- oxygen vacancy near the Al₂O₃/GaN(0001) interface, interface 1 between GaN (Ga face, (0001)) and amorphous Al₂O₃, 4.8 Å into the Al₂O₃, 3 Al nearest neighbours, EF at VBM (GaN), with respect to O₂ molecules: HSE06 (remark: one site in one model; not checked against measurements) formation energy of the defect with charge q = 0 6.10 eV
- dissociation of adsorbed NH₃ into adsorbed NH₂ and H on C₂H₅-precovered Ru(10-15) (5.9 C₂H₅ per nm²), periodic surface cell of 1.35 square nanometres: optB88-vdW//rev-vdW-DF2 (remark: the same calculation in rev-vdW-DF2 missed its lab check on clean surfaces' barriers; the layer rearranges into a lower form than its reference; the layer has a lower arrangement that the search missed; the layer rearranges into a higher form than its reference, and a lower one may exist; the search may have missed a lower arrangement of the layer) reverse activation barrier from the separately adsorbed products 1.37 eV
- o-Hf₀.₅Zr₀.₅O₂(100)/a-SiO₂ heterostructure, Si atom (bonded to 4 O at 1.58 to 1.61 Å; 5.9 Å into the amorphous SiO2 from the interface) in a stack: HSE06 ΔSCF (remark: atoms' shifts narrowly missed their lab check; one small model of the interface; the alloy is an ordered stand-in; the frozen core made Si's shifts 12% too large in test molecules) silicon 2p binding energy minus its average over the interior of the amorphous SiO₂ layer 0.02 eV
- SiCl₂_ad → SiCl_ad + Cl_ad on the (010) facet of ScSi terminated by both Sc and Si (axis lengths c < a < b): r²SCAN+rVV10//rev-vdW-DF2 (remark: not checked against measurements; the program warned about an electronic state; a bond is so stretched that an adsorbate may be little more than its pieces) ΔEr (each adsorbed species calculated separately) -1.32 eV
- amorphous InGaZnO4, In atom (with a share of the trapped electrons; neighbours O at 2.05, 2.22, 2.31, 2.32 and 2.47 Å; nearest metal In at 2.84 Å; 2.14 Å from the defect) at an O vacancy (charge 0; the missing O was bonded to 3 In and 1 Zn; nearest metals In at 1.3 Å, In at 2.1 Å, Zn at 2.2 Å, In at 2.9 Å and Ga at 3.0 Å): r²SCAN ΔSCF (remark: not checked against measurements; a learned potential made the glass) In 3d core-level shift (CLS) from the mean In binding energy in the pristine film -0.24 eV
- monoclinic zirconium dioxide (space group P2₁/c, no. 14), V_O–V_Zr center, charge -3, spin 1/2, on the O site with 3 Zr at a mean 2.09 Å, about C1 symmetry, nucleus: Zr with 6 O at 2.04 to 2.26 Å, with the most spin: r²SCAN on HSE06 geometries (remark: hardly checked against measurements for such a metal; the orbital term is left out, and may be large; the isotropic part lacks core polarization; in a test radical the isotropic part was over 25% off the all-electron value) ⁹¹Zr dipolar hyperfine term T (A∥ = a_iso + 2T) -14.5 MHz
- zincblende gallium phosphide (space group F-43m, no. 216), Moᵢ: r²SCAN with HSE06 band edges (remark: a lower state may be missing; such peaks were too low in GaN) Eem (radiative e⁻ capture, initial charge +1) 1.13 eV
- gaseous AlCl(OH)2, name: chlorodihydroxoaluminium: ωB97M-V without VV10//ωB97X-D3(BJ) (remark: not checked against measurements) static isotropic electronic polarizability α_iso 6.61 Å3